First-principles data

- aqueous species GeH2(GeH3)–GeH3, unreacted, with the bond to be attacked shown as a dash: B3LYP-D4/C-PCM Ge–Ge(leaving group) distance 2.437 Å
- intermediate in the aqueous oxidation of the Ge-Ge bond of Ge(GeH3)(OH)2-GeH3 (a cluster model of germanium) by peracetic acid with HF, 3 further explicit waters, etchant at 1 mol/L, its parts already together, multistep oxidation; at this point: adduct: B3LYP-D4/C-PCM Ge–Ge(leaving group) distance 2.449 Å
- third intermediate in the aqueous cleavage of the Ge-Ge bond of GeH(OH)2-GeH3 (a cluster model of germanium) by F⁻, 3 further explicit waters, etchant at 1 mol/L, associative path; at this point: with the bond broken and a new group on the center: B3LYP-D4/C-PCM Ge–Ge(leaving group) distance 4.484 Å, Ge–F distance to the incoming group 1.872 Å, entering group–reaction centre–leaving group bond angle 139 deg
- the third transition state in the aqueous cleavage of the Ge-Ge bond of Ge(GeH3)(OH)2-GeH3 (a cluster model of germanium) by water (helped by ethylenediamine), 3 further explicit waters, etchant at 1 mol/L, associative path; at this point: H transfer: B3LYP-D4/C-PCM Ge–Ge(leaving group) distance 4.191 Å, magnitude of the unstable-mode frequency 1426 cm⁻¹
- transition state in the aqueous oxidation of the Ge-Ge bond of Ge(GeH3)3-GeH3 (a cluster model of germanium) by H2O2, 3 further explicit waters, etchant at 1 mol/L, one-step oxidation; at this point: 2 Ge-O bonds form, Ge-Ge breaks, O-O breaks and H transfer: B3LYP-D4/C-PCM Ge–Ge(leaving group) distance 2.617 Å, magnitude of the unstable-mode frequency 538 cm⁻¹, Ge···O distance for the bond being formed 2.538 Å, angle between the incoming and leaving groups at the reaction center 52 deg
- transition state in the aqueous oxidation of the Ge-Ge bond of GeH2(GeH3)-GeH3 (a cluster model of germanium) by H2O2 with F⁻, 3 further explicit waters, etchant at 1 mol/L, its parts already together, one-step oxidation; at this point: 2 Ge-O bonds form, Ge-Ge breaks, O-O breaks and 2 H transfers: B3LYP-D4/C-PCM Ge–Ge(leaving group) distance 2.619 Å, magnitude of the unstable-mode frequency 542 cm⁻¹, Ge···O distance for the bond being formed 2.346 Å, angle between the incoming and leaving groups at the reaction center 55 deg
- first intermediate in the aqueous cleavage of the Ge-Ge bond of GeF3-GeH3 (a cluster model of germanium) by water, 3 further explicit waters, in pure water, associative path; at this point: adduct: B3LYP-D4/C-PCM Ge–Ge(leaving group) distance 2.447 Å, Ge–O distance to the incoming group 2.090 Å, entering group–reaction centre–leaving group bond angle 93 deg
- second transition state in the aqueous cleavage of the Ge-Ge bond of Ge(GeH3)F2-GeH3 (a cluster model of germanium) by HF2⁻, 3 further explicit waters, etchant at 1 mol/L, associative path; at this point: Ge-F forms, Ge-Ge breaks and H transfer: B3LYP-D4/C-PCM (remark: the vibrations don't confirm a saddle) Ge–Ge(leaving group) distance 3.748 Å, magnitude of the unstable-mode frequency 29 cm⁻¹, Ge···F distance for the bond being formed 2.711 Å, angle between the incoming and leaving groups at the reaction center 94 deg
- second transition state in the aqueous oxidation of the Ge-Ge bond of GeH(SiH3)2-GeH3 (a cluster model of SiGe) by HO2⁻, 3 further explicit waters, etchant at 1 mol/L, multistep oxidation; at this point: Ge-O forms and O-O breaks: B3LYP-D4/C-PCM Ge–Ge(leaving group) distance 5.372 Å, magnitude of the unstable-mode frequency 495 cm⁻¹, Ge···O distance for the bond being formed 2.794 Å, angle between the incoming and leaving groups at the reaction center 14 deg
- first transition state in the aqueous cleavage of the Ge-Ge bond of GeH(OH)2-GeH3 (a cluster model of germanium) by HF, 3 further explicit waters, etchant at 1 mol/L, associative path; at this point: Ge-F forms and 2 H transfers: B3LYP-D4/C-PCM Ge–Ge(leaving group) distance 2.431 Å, magnitude of the unstable-mode frequency 670 cm⁻¹, Ge···F distance for the bond being formed 2.284 Å, angle between the incoming and leaving groups at the reaction center 81 deg
- aqueous species Ge(GeH3)2(OH)–GeH3, unreacted, with the bond to be attacked shown as a dash: B3LYP-D4/C-PCM Ge–Ge(leaving group) distance 2.448 Å
- second intermediate in the aqueous cleavage of the Ge-Ge bond of Ge(GeH3)2(OH)-GeH3 (a cluster model of germanium) by OH⁻, 3 further explicit waters, etchant at 1 mol/L, associative path; at this point: with the bond broken and a new group on the center: B3LYP-D4/C-PCM Ge–Ge(leaving group) distance 4.252 Å
- the first transition state in the aqueous cleavage of the Ge-Ge bond of Ge(GeH3)(OH)2-GeH3 (a cluster model of germanium) by water (helped by NH3), 3 further explicit waters, etchant at 1 mol/L, associative path; at this point: Ge-O forms and H transfer: B3LYP-D4/C-PCM Ge–Ge(leaving group) distance 2.443 Å, magnitude of the unstable-mode frequency 911 cm⁻¹, Ge···O distance for the bond being formed 2.184 Å, angle between the incoming and leaving groups at the reaction center 86 deg
- second transition state in the aqueous cleavage of the Ge-Ge bond of Ge(SiH3)2(OH)-GeH3 (a cluster model of SiGe) by F⁻, 3 further explicit waters, etchant at 1 mol/L, direct path with no adduct; at this point: H transfer: B3LYP-D4/C-PCM Ge–Ge(leaving group) distance 4.121 Å, magnitude of the unstable-mode frequency 1391 cm⁻¹
- first intermediate in the aqueous cleavage of the Ge-Ge bond of GeH2(OH)-GeH3 (a cluster model of germanium) by HF, 3 further explicit waters, etchant at 1 mol/L, associative path; at this point: adduct: B3LYP-D4/C-PCM Ge–Ge(leaving group) distance 2.433 Å, Ge–F distance to the incoming group 1.903 Å, entering group–reaction centre–leaving group bond angle 98 deg
- first transition state in the aqueous cleavage of the Ge-Ge bond of GeH(OH)2-GeH3 (a cluster model of germanium) by HF2⁻, 3 further explicit waters, etchant at 1 mol/L, associative path; at this point: Ge-F forms: B3LYP-D4/C-PCM Ge–Ge(leaving group) distance 2.428 Å, magnitude of the unstable-mode frequency 51 cm⁻¹, Ge···F distance for the bond being formed 2.514 Å, angle between the incoming and leaving groups at the reaction center 83 deg
- the first intermediate in the aqueous cleavage of the Ge-Ge bond of Ge(OGeH3)3-GeH3 (a cluster model of germanium under its native oxide) by OH⁻, 3 further explicit waters, etchant at 1 mol/L, associative path; at this point: adduct: B3LYP-D4/C-PCM Ge–Ge(leaving group) distance 2.448 Å
- the third transition state in the aqueous cleavage of the Ge-Ge bond of GeHF2-GeH3 (a cluster model of germanium) by F⁻, 3 further explicit waters, etchant at 1 mol/L, associative path; at this point: Ge-Ge breaks: B3LYP-D4/C-PCM Ge–Ge(leaving group) distance 3.364 Å, magnitude of the unstable-mode frequency 98 cm⁻¹
- intermediate in the aqueous cleavage of the Ge-Ge bond of GeH(GeH3)(OH)-GeH3 (a cluster model of germanium) by HF2⁻, 3 further explicit waters, etchant at 1 mol/L, direct path with no adduct; at this point: with the bond broken and a new group on the center: B3LYP-D4/C-PCM Ge–Ge(leaving group) distance 3.926 Å, Ge–F distance to the incoming group 1.817 Å, entering group–reaction centre–leaving group bond angle 147 deg
- the intermediate in the aqueous oxidation of the Ge-Ge bond of Ge(GeH3)(SiH3)(OH)-GeH3 (a cluster model of SiGe) by H2O2, 3 further explicit waters, etchant at 1 mol/L, multistep oxidation; at this point: adduct: B3LYP-D4/C-PCM Ge–Ge(leaving group) distance 2.444 Å
- transition state in the aqueous oxidation of the Ge-Ge bond of GeH2(GeH3)-GeH3 (a cluster model of germanium) by HOCl, 3 further explicit waters, etchant at 1 mol/L, one-step oxidation; at this point: 2 Ge-O bonds form, Ge-Ge breaks, O-Cl breaks and H transfer: B3LYP-D4/C-PCM Ge–Ge(leaving group) distance 2.595 Å, magnitude of the unstable-mode frequency 419 cm⁻¹, Ge···O distance for the bond being formed 2.372 Å, angle between the incoming and leaving groups at the reaction center 57 deg
- the second transition state in the aqueous oxidation of the Ge-Ge bond of GeH(GeH3)(OH)-GeH3 (a cluster model of germanium) by peracetic acid, 3 further explicit waters, etchant at 1 mol/L, multistep oxidation; at this point: 2 H transfers: B3LYP-D4/C-PCM Ge–Ge(leaving group) distance 2.437 Å, magnitude of the unstable-mode frequency 329 cm⁻¹